gamma-manganese dioxide in C2/m by r²SCAN+U -> conduction-band effective mass at 39° from the a axis 0.79 m0, electron effective mass along b 1.1 m0, electron effective mass along a direction 39° from the reciprocal axis c* 1.3 m0
Mn2AsO6 in P42/mnm by r²SCAN+U -> Mn-3d N(EF) per eV per Mn atom 0.36, As-4s N(EF) per eV per As atom 0.009, As-4p N(EF) per eV per As atom 0.020, O-2p N(EF) per eV per O atom 0.083
intermetallic Y5Zn4Al in P4/mmm by r²SCAN -> principal EFG component Vzz at the Al site -1.04 ×10²¹ V/m², EFG asymmetry parameter η at the Al site 0.00, unsigned quadrupole coupling constant (QCC) of Al 3.68 MHz, highest zero-field quadrupole resonance frequency of the Al nuclei 1.10 MHz
κ-Ga2O3 in Pna21 by GW (G0W0@r²SCAN) -> calculated direct gap Eg^dir 4.96 eV, Z(VBM) 0.78, Z_CBM 0.84, calculated E_gap with SO coupling 4.96 eV, calculated Eg^dir (with SOC) 4.96 eV [experiment: smallest direct gap 4.9 eV (ε (κ)), band gap 4.9 eV (κ)]